When As2Te3 (space group R-3c) (no spin) is calculated with r2SCAN+rVV10, the density is 6.01 g/cc and the cohesive energy of the solid is 2.71 eV/atom. In experiments on As2Te3 (C2/m), the cohesive energy is 2.64 eV per atom (heats of formation). In experiments on As2Te3 (monoclinic, C2/m), the density is 6.25 g/cm³.
When rhombohedral Ba₃Sc₄O₉ (space group R-3) is calculated with r²SCAN, the density is 5.30 g/cc, the energy relative to the most stable decomposition products is -15 meV/atom and the cohesive energy of the solid is 6.51 eV/atom.
When triclinic Lu₃TaO₇ (space group P-1) is calculated with r²SCAN, the density is 9.92 g/cc, the energy relative to the most stable decomposition products is 19 meV/atom and the cohesive energy of the solid is 7.37 eV/atom.
We ran r²SCAN on W28Mo3N48 (space group P31m) and found that its density is 11.70 g/cc, its energy relative to the most stable decomposition products is 82 meV/atom, its cohesive energy of the solid is 6.42 eV/atom and its Fermi-level density of states is 0.21 per eV per atom.
When ilmenite-type MnSnO₃ is calculated with r2SCAN+U, the density is 6.08 g/cc and the energy relative to the most stable decomposition products is 1 meV/atom.
When orthorhombic BaMg₅Ge₃ (space group Cmcm) is calculated with r²SCAN, the density is 3.73 g/cc, the energy relative to the most stable decomposition products is 38 meV/atom, the cohesive energy of the solid is 2.89 eV/atom and the Fermi-level density of states is 0.02 per eV per atom.
We ran r2SCAN+U on monoclinic ordered Cs₀.₅Li₀.₅CuSi₂O₆ (space group C2/m) and found that its density is 3.73 g/cc.
When ZrNi6In2Ga4 (space group P6/mmm) is calculated with r2SCAN+rVV10, the density is 8.76 g/cc, the energy relative to the most stable decomposition products is 50 meV/atom, the cohesive energy of the solid is 4.45 eV/atom and the Fermi-level density of states is 0.43 per eV per atom.
When tetragonal CaLaPd₆ (space group P4/mmm) is calculated with BEEF-vdW, the density is 8.98 g/cc, the energy relative to the most stable decomposition products is 5 meV/atom and the Fermi-level density of states is 0.52 per eV per atom.
We ran r²SCAN on cubic ThTa₂₆C₂₇ (space group Fm-3m) and found that its density is 14.21 g/cc, its energy relative to the most stable decomposition products is 50 meV/atom, its cohesive energy of the solid is 8.38 eV/atom and its Fermi-level density of states is 0.25 per eV per atom.
We ran r²SCAN on Na5TlCo2Hf2V6O24 (space group C2/c) and found that its density is 4.85 g/cc, its energy relative to the most stable decomposition products is 7 meV/atom and its cohesive energy of the solid is 5.66 eV/atom.
We ran r2SCAN+rVV10 on orthorhombic CsPrTeCl₂ (space group Pnma) and found that its density is 4.33 g/cc and its energy relative to the most stable decomposition products is 52 meV/atom.